Computed values

crystal; space group; functional; theoretical energy gap [eV]
Y-Rh-Sn compound YRh₂Sn; I4/mmm, #139; HISS; 0.00